Compound; System; Theory; Remark; Electromechanical coupling kt² [%]
wurtzite Al0.75Sc0.25N with Ga on 25% of the cation sites; stress-free, one quasi-random Al24Sc12Ga12N48 cell; GGA-PBEsol; the same calculation in r2SCAN+rVV10 missed its lab check; 12.3
AlN (wurtzite), Zn content 12.5% and Mo content 4.17% of cation sites; fully relaxed, single Al₄₀Zn₆Mo₂N₄₈ SQS; r²SCAN+rVV10; "this method missed its lab check; the gap is narrow, which makes responses unsure"; 6.9
AlN (wurtzite), Sr content 8.33% and Hf content 8.33% of cation sites; fully relaxed, single Al₄₀Sr₄Hf₄N₄₈ SQS; LDA; the same calculation in r2SCAN+rVV10 missed its lab check; 8.3
wurtzite Al₀.₆₇Sc₀.₃₃N alloyed with Y at 16.7% of the cation sites; film orientation (0001), 0% biaxial strain, Al₂₄Sc₁₆Y₈N₄₈ simulation cell, one quasi-random structure; r²SCAN+rVV10; this method missed its lab check; 26.9
wurtzite GaN alloyed with Sc at 25% of the cation sites; film orientation (0001), +1% biaxial strain, Ga₃₆Sc₁₂N₄₈ simulation cell, one quasi-random structure; GGA-PBEsol; not checked against measurements; 9.9
Be,O-codoped wurtzite GaN with 8.33% of the cation sites occupied by Be and 8.33% of the anion sites by O; fully relaxed, single Ga₄₄Be₄N₄₄O₄ SQS; GGA-PBEsol; not checked against measurements; 1.6
oxygen-deficient wurtzite ZnO (4.17% of O sites vacant, no charge compensation); σ = 0, Zn₄₈O₄₆ supercell; LDA; not checked against measurements; 7.3
wurtzite ZnO alloyed with Be at 8.33% of the cation sites; film orientation (0001), -1% biaxial strain, Zn₄₄Be₄O₄₈ simulation cell, one quasi-random structure; GGA-PBEsol; not checked against measurements; 5.0
GaN (wurtzite), Mg content 8.33% and Ta content 4.17% of cation sites; fully relaxed, single Ga₄₂Mg₄Ta₂N₄₈ SQS; r²SCAN+rVV10; not checked against measurements; 2.5
wurtzite GaN alloyed with La at 25% of the cation sites; fully relaxed, single Ga₃₆La₁₂N₄₈ SQS; r²SCAN; not checked against measurements; 2.3
Al₀.₇₅Sc₀.₂₅N (wurtzite), Ca content 8.33% and Zr content 8.33% of cation sites; fully relaxed, single Al₂₈Sc₁₂Zr₄Ca₄N₄₈ SQS; HSE; the same calculation in r2SCAN+rVV10 missed its lab check; 22.6
wurtzite GaN alloyed with Yb at 8.33% of the cation sites; fully relaxed, single Ga₄₄Yb₄N₄₈ SQS; HSE; not checked against measurements; 3.3
Ti,C-codoped wurtzite AlN with 4.17% of the cation sites occupied by Ti and 4.17% of the anion sites by C; fully relaxed, single Al₄₆Ti₂C₂N₄₆ SQS; r²SCAN+rVV10; this method missed its lab check; 7.0
wurtzite Al0.75Sc0.25N with Ga on 8.33% of the cation sites; (0001) film at +2% biaxial strain, one quasi-random Al32Sc12Ga4N48 cell; LDA; the same calculation in r2SCAN+rVV10 missed its lab check; 28.3
Hf-substituted wurtzite AlN (cation-site fraction 6.25%) with compensating cation vacancies (cation-site fraction 2.08%); film orientation (0001), -3% biaxial strain, Al₄₄Hf₃N₄₈ simulation cell, one quasi-random structure; r²SCAN+rVV10; this method missed its lab check; 3.4
GaN (wurtzite), Zn content 12.5% and Si content 12.5% of cation sites; fully relaxed, single Ga₃₆Zn₆Si₆N₄₈ SQS; r²SCAN+rVV10; not checked against measurements; 1.4